[r²SCAN] a-InGaZnO₄ cooled at a rate of 3 × 10¹² K/s, O atom (bonded to 1 In, 2 Ga and 1 Zn; 3.37 Å from the defect) at an O vacancy holding one H (charge -1; as H on metal; the missing O was bonded to 2 In and 1 Zn; nearest metals Zn at 1.4 Å, Ga at 1.5 Å, In at 2.4 Å, Zn at 2.9 Å and Zn at 3.5 Å) (remark: not checked against measurements; a learned potential made the glass; metals trap two of the electrons, and in HSE06 such forms are almost never as stable as charge +1; without the cell's charged background, about 0.2 eV higher per unit of positive charge; with the core hole its sign may differ): O 1s binding energy shift in the initial-state approximation, relative to the O mean in the pristine film = 0.38 eV, change in the atom's initial-state O 1s binding energy on introducing the defect = 0.09 eV